Calculated properties

According to DFT-PBE, LiFeTiO$_{4}$ (#5) has a total magnetic moment per atom of 0.00 μB/atom. As measured, LiFeTiO4 (spinel, Fd-3m) has a saturation moment per atom of 0.011 μB (not the sample quenched from 1000 C).
At the MACE-MPA-0 (machine-learned potential) level, zircon-type yttrium orthovanadate ([110] axis strained by +3%, remaining dimensions unchanged) shows a strain energy per atom of 5.743 meV atom⁻¹ and a uniaxial stress σ (positive in tension) of 4.214 GPa.